Calculated properties

Calculations on TiNiZnO$_4$ in P4$_1$22, #91 with r²SCAN+U yield a m$_e$* (DOS) of 2.0 mₑ, an electron effective density of states (Nc) at 300 K of 7e+19 cm⁻³, a separation between the lowest conduction band and the next one of the same spin of 0.17 eV, a hole eff. mass of 9.6 mₑ, a density-of-states mass m$_d$* for holes of 9.9 mₑ and a N$_v$ at 300 K of 7.8e+20 cm⁻³.

Calculations on In$_3$RhLa$_6$ in Pnnm, #58 with r²SCAN yield an E$_f$ of -0.54 eV atom⁻¹.